Simulation summary

interstitial O in the subsurface region of the Mo/Si-terminated tetragonal MoSi<sub>2</sub>(110) surface, the most weakly bound atom of an adsorbed layer of 9.3 O atoms/nm² (5 per cell), with the others left on the surface, most stable site up to 2.15 Å deep; RPBE on rescaled rev-vdW-DF2 geometries (remark: the same calculation in rev-vdW-DF2 missed its lab check on pure metals; metastable, as a structure with a displaced host atom lies lower); energy referenced to oxygen adsorbed on the surface: 0.99 eV